Computed values

Task: estimate the r2SCAN+rVV10 result for SrCa₂P₂ in P-3m1 (for T = 600 K).
Answer: cutoff frequency for 50% of the phonon heat transport 57 cm⁻¹ and cutoff frequency for 90% of the phonon heat transport 182 cm⁻¹

Q: What does r2SCAN+rVV10 give for ErSeI in Pmmn (for T = 300 K)?
A: The cutoff frequency for 50% of the phonon heat transport is 43 cm⁻¹ and the cutoff frequency for 90% of the phonon heat transport is 121 cm⁻¹.

Q: What does r²SCAN give for CuAlGeS₄ in I-4 (for T = 600 K)?
A: The cutoff frequency for 50% of the phonon heat transport is 44 cm⁻¹ and the cutoff frequency for 90% of the phonon heat transport is 78 cm⁻¹.

Q: What does r²SCAN give for cation-ordered wurtzite Zn₃WN₄ (for T = 300 K)?
A: The cutoff frequency for 50% of the phonon heat transport is 63 cm⁻¹ and the cutoff frequency for 90% of the phonon heat transport is 149 cm⁻¹.

Q: What does r2SCAN+rVV10 give for 2H-lanthanum dibromide (for T = 300 K)?
A: The cutoff frequency for 50% of the phonon heat transport is 41 cm⁻¹ and the cutoff frequency for 90% of the phonon heat transport is 87 cm⁻¹.

Task: estimate the r2SCAN+U result for alpha-cobalt(II) pyrophosphate (for T = 600 K).
Answer: cutoff frequency for 50% of the phonon heat transport 60 cm⁻¹ and cutoff frequency for 90% of the phonon heat transport 235 cm⁻¹

Task: estimate the r2SCAN+U result for Mg₂NiF₆ in P4₂/mnm (for T = 300 K).
Answer: cutoff frequency for 50% of the phonon heat transport 109 cm⁻¹ and cutoff frequency for 90% of the phonon heat transport 255 cm⁻¹

Q: What does r2SCAN+rVV10 give for KZnAs in P6₃/mmc (for T = 600 K)?
A: The cutoff frequency for 50% of the phonon heat transport is 64 cm⁻¹ and the cutoff frequency for 90% of the phonon heat transport is 146 cm⁻¹.

Task: estimate the r2SCAN+U result for MgV(CO3)2 in R-3 (at 600 K).
Answer: cutoff frequency for 50% of the phonon heat transport 134 cm⁻¹ and cutoff frequency for 90% of the phonon heat transport 260 cm⁻¹

Q: What does r2SCAN+rVV10 give for CsTmZnSe3 in Cmcm (at 300 K)?
A: The cutoff frequency for 50% of the phonon heat transport is 39 cm⁻¹ and the cutoff frequency for 90% of the phonon heat transport is 102 cm⁻¹.

Q: What does r²SCAN give for Al4GeS7 in Pmn21 (at 300 K)?
A: The cutoff frequency for 50% of the phonon heat transport is 143 cm⁻¹ and the cutoff frequency for 90% of the phonon heat transport is 360 cm⁻¹.

Q: What does r²SCAN give for Ca₂BiAlO₆ in P2₁/c (for T = 600 K)?
A: The cutoff frequency for 50% of the phonon heat transport is 67 cm⁻¹ and the cutoff frequency for 90% of the phonon heat transport is 263 cm⁻¹.